Q: What does PBEsol on HSE06 geometries give for the point defect $\mathrm{Zr_{Si}}$ in α-quartz silicon(IV) oxide [P3$_{2}$21, trigonal] (charge -1, spin 1/2, about C2 symmetry, nucleus: Zr with 4 O at 2.00 to 2.02 Å, part of the defect and with the most spin) (remark: not checked against measurements; a lower, rearranged state exists)?
A: The quadrupolar coupling constant of ⁹¹Zr is -58.4 MHz.

Q: What does r2SCAN+rVV10//rev-vdW-DF2 give for the reaction Zn(C2H5)2Cl* + RuCl3* → Ru(C2H5)Cl3* + Zn(C2H5)Cl* on Ru(0001) (remark: the same calculation in rev-vdW-DF2 missed its lab check; only an estimate, as no saddle converged; a reactant or product has no intact minimum)?
A: The energy barrier measured from the isolated adsorbed reactants is 0.14 eV.

Q: What does r²SCAN give for an O atom (bonded to 2 Ga and 1 Zn; 2.48 Å from the defect) at an O vacancy holding two H (charge 0; as two H on metals; the missing O was bonded to 3 Ga; nearest metals Ga at 1.6 Å, Ga at 2.1 Å, Ga at 2.8 Å, Ga at 2.9 Å and Zn at 3.3 Å) in amorphous InGaZnO$_{4}$ generated with a cooling rate of 3 K/ps (remark: such values missed their lab check; a learned potential made the glass; includes a lasting rearrangement of the glass)?
A: The ¹⁷O quadrupolar coupling constant C_Q is -4.36 MHz and the asymmetry η$_{Q}$ of the quadrupole coupling tensor is 0.44.

Q: What does LDA give for a rutile TiO$_{2}$ supercell (16 formula units) containing 2 oxygen vacancies and 4 Al substituting for Ti (lowest arrangement found, stress-free, space group C2/m, the ideal rutile cell's axes a ≤ b, single domain at 0 K and fixed strain) (remark: the same calculation in r2SCAN+rVV10 missed its lab check; undoped rutile TiO2 comes out much too soft)?
A: The smallest principal value of the zero-frequency dielectric tensor is 18.3, the intermediate principal value of the static permittivity tensor is 24.5 and the maximum principal static relative permittivity is 47.0.

Task: estimate the r2SCAN-D4//ωB97X-D3(BJ) result for the gas-phase dissociative electron attachment e⁻ + SiCpMe2 → SiMe2⁻ + Cp (remark: not checked against measurements).
Answer: thermodynamic energy threshold E$_{thr}$ at 0 K 1.51 eV

Q: What does r2SCAN+rVV10//rev-vdW-DF2 give for Al/Rh-terminated RhAl(110) with adsorbed CH$_{3}$F (remark: the same calculation in rev-vdW-DF2 missed its lab check)?
A: The adsorption energy E$_{ads}$ (negative = bound) is -0.30 eV and the ΔE$_{form}$ with CH$_{4}$, HF and H$_{2}$ gases as the energy reference is 0.90 eV.

Task: estimate the CCSD(T)//ωB97X-D3(BJ) result for the polar dissociation of an isolated Co(CO)(NO) molecule to Co(CO)⁺ and NO⁻ by electron impact (remark: not checked against measurements; some of this molecule's thresholds have a large triples correction).
Answer: thermodynamic energy threshold E$_{thr}$ at 0 K 9.00 eV

Q: What does r2SCAN ΔSCF on r2SCAN+rVV10 geometries give for a Cl atom (bonded to Al, and to Ni of the surface) of intact adsorbed AlCl3 on bare (010) surface of NiSi (space group Pnma, b < a and b < c) (surface coverage 0.89 nm⁻²) (remark: its lab check passed, but had no case like this; the thin slab distorts; the surface is metastable, as it has a lower form)?
A: The E$_{B}$(Cl 2p3/2) (E$_{F}$ = 0, calibrated to one experimental line) is 198.99 eV.

Q: What does r2SCAN+rVV10 give for the reaction InCp → C5H4In* + H* (by C-H scission; InCp = (cyclopentadienyl)indium) on bare Mo(110) (1.12 nm² cell) (remark: this method missed its lab check on barriers; a higher saddle may lie on the way; the adsorbed molecule has a nearly broken bond)?
A: The E$_{a}$ from the adsorbed state is 0.33 eV.

Task: estimate the HSE06 (partly with r2SCAN force constants) + T-matrix and Boltzmann transport result for the point defect $\mathrm{K_{C}}$ in diamond (carbon) (defect density 1e20 cm-3, +1 charge state, 2 unpaired spins, 300 K, BTE-RTA, electron-phonon scattering not included) (remark: the same calculation in r2SCAN missed its lab check on dopants that give free carriers; leaves out scattering by the defect's spin or reorientation; from a small supercell, whose images affect the defect strongly; rough, as it relaxed to another structure than r2SCAN's; that move may be an artifact of one k-point).
Answer: frequency up to which the spectral thermal conductivity integrates to 50% of κ$_{lat}$ 8.4 THz and phonon mean free path ℓ at which the normalised accumulated κ is 50% 320 nm

Task: estimate the CCSD(T)//PBE0-D3(BJ) result for the gas-phase reaction Zn(vinyl)Cl → ZnHCl + C2H2 (remark: not checked against measurements).
Answer: ΔH^‡(298 K), single step 256.6 kJ mol⁻¹

Q: What does harmonic transition-state theory on rev-vdW-DF2 give for the elementary step SiFCH$_{3}$* + * → CH$_{3}$* + SiF* on Si-terminated Mo$_{3}$Si(110) (remark: this method missed its lab check on barriers)?
A: The lg(k$_{fwd}$/s⁻¹) at 200 °C is 1.8, the lg(k$_{fwd}$/s⁻¹) at 300 °C is 3.6, the lg(k$_{fwd}$/s⁻¹) at 400 °C is 4.9 and the log10(k$_{rev}$/s⁻¹) at 300 °C, per site at unit coverages is 4.4.

Q: What does r2SCAN+rVV10 give for one CO2 molecule in borophosphosilicate glass with a 3:2:14 molar ratio of boron to phosphorus to silicon (model composition Si$_{28}$B$_{6}$P$_{4}$O$_{75}$) (at rest in the lowest-energy site of one cell, centered 2.88 Å from the nearest atom of the pristine glass, shortest contact O–B 2.71 Å) (remark: the glass is a bond-switching model)?
A: The highest harmonic frequency from the guest-only partial Hessian is 2410 cm-1, the harmonic vibrational frequency of the guest's 2nd highest mode with the glass atoms frozen is 1350 cm-1, the 3rd highest harmonic vibrational wavenumber of the guest in the rigid glass is 640 cm-1, the rigid-host harmonic frequency ω of guest mode 4 (in descending order of frequency) is 620 cm-1, the rigid-host harmonic frequency ω of guest mode 5 (in descending order of frequency) is 190 cm-1 and the rigid-host harmonic frequency ω of guest mode 6 (in descending order of frequency) is 120 cm-1.

Task: estimate the PBE0-D3(BJ)//ωB97X-D3(BJ) result for the gas-phase dissociative ionization e⁻ + iPrCp → C8H10 (SMILES CC(C)C1=CC=C[C]1) + H⁺ + 2 e⁻ (parent molecule: isopropylcyclopentadienyl radical) (remark: not checked against measurements).
Answer: thermodynamic energy threshold E$_{thr}$ at 0 K 18.37 eV

Q: What does HSE06 give for a vacancy of Al next to interstitial H in wurtzite AlN [P63mc] (charge +1, spin 3/2, about Cs symmetry, nucleus: H with 1 N at 1.02 Å, part of the defect, 2.61 Å from the atom with the most spin) (remark: a state with opposed spins is lower; the ground state is unsure)?
A: The isotropic hyperfine constant a of the ¹H nucleus is 0.14 MHz, the ¹H dipolar hyperfine coupling T (A∥ = a$_{iso}$ + 2T) is 1.95 MHz, the site spin magnetisation (Voronoi-cell integration) is 0.047 electrons and the p contribution to the site's PAW-sphere spin magnetisation is 0.002 electrons.

Task: estimate the optB88-vdW//r2SCAN+rVV10 result for the reaction [CHO2]* + Mo(CO)6 → [CHO2]Mo(CO)5* + CO at a full inhibitor layer of HCOOH (bound by HCOOH + OH* → CHO2* + H2O; 4.5 per nm²), less one molecule per cell, on amorphous Al$_{2}$O$_{3}$ with 7.2 OH/nm² (1.11 nm² supercell) (remark: not checked against measurements; an unconfirmed saddle; one patch of a glass that a learned potential made; the slab has a lower form).
Answer: TS energy relative to separated reactants 0.54 eV and E$_{a}$ from the adsorbed state 1.35 eV